Simulation summary

Experiment gives ZrO2 (monoclinic, P21/c) a mean surface energy of 1.9 J/m² (surface enthalpy, derived from experimental data). We ran HSE06 on the (110) surface of monoclinic ZrO2 (space group P21/c) (7.3 Å film) and found that its surface energy σ is 1.29 J/m2. When a (110)-oriented tetragonal Au1 La3 Zn2 surface (space group P4/mmm) (t_film = 10.5 Å) is calculated with HISS (remark: doubtful: it includes the strain energy of another functional's geometry), the surface energy σ is 0.84 J/m2. We ran PBEsol on a (10-11)-oriented hexagonal Fe6 Ge6 Mn1 surface (space group P6/mmm) (t_film = 3.8 Å) and found that its surface energy σ is 1.53 J/m2. When a (100)-oriented tetragonal Fe1 O6 Pb2 Ta1 surface (space group I4/m) (t_film = 11.2 Å) is calculated with PBEsol (remark: not the ground state; doubtful: the cells may differ in a second way, such as a distortion that only some of them made, so their differences needn't come from the stated change), the surface energy σ is 0.93 J/m2. When the (010) surface of Te (space group P212121) (17.0 Å film) is calculated with PBEsol, the surface energy σ is 0.21 J/m2. When a (100)-oriented orthorhombic Cd2 Hg1 Te3 surface (space group Imm2) (t_film = 9.2 Å) is calculated with MACE-MPA-0 (machine-learned potential), the surface energy σ is 0.14 J/m2. We ran HSE06 on a (11-20)-oriented rhombohedral Mg1 Rh4 Sb2 Y1 surface (space group R-3m) (t_film = 8.9 Å) (remark: doubtful: it includes the strain energy of another functional's geometry) and found that its surface energy σ is 1.17 J/m2. When Al2O3 (phase not stated) is measured, the mean surface energy is 0.905 J/m² (polycrystal). We ran revTPSS on a (001)-oriented theta-Al2O3 surface (t_film = 10.9 Å) (remark: doubtful: it includes the strain energy of another functional's geometry) and found that its surface energy σ is 1.69 J/m2.